Computed values

MS2 gives RuRhMoW (No. 47) (remark: doubtful: it includes the strain energy of another functional's geometry) a formation energy of -0.07 eV atom⁻¹.